r²SCAN run on tetragonal CeCuGe2Pd [I-4m2] finished: volume = 18.4 Å³/atom
r²SCAN run on CeMo2Si2C [P4/mmm] finished: nearest neighbours (Mo–C) = 2.11 Å, nearest neighbours (Si–Si) = 2.37 Å, nearest neighbours (Ce–C) = 2.68 Å